Simulation summary

ScInGa$_{2}$O$_{6}$ in P-3m1 by GGA-PBEsol => calculated smallest direct gap 2.356 eV
zinc-blende Si$_{0.5}$Ge$_{0.5}$, (110) surface, 15.9 Å film, hydrogen-capped by HSE06@PBE => calculated smallest direct gap 1.557 eV
ordered GaSe$_{0.25}$S$_{0.75}$ in Cm, nanosheet, 2 layers by PBE0@PBE => calculated smallest direct gap 3.494 eV
KO3Br in R3m by r²SCAN => calculated smallest direct gap 4.200 eV